Computed values

compound	system	theory	electron affinity [eV]
Sn2GeSe6	sheet	DFT-LDA	5.8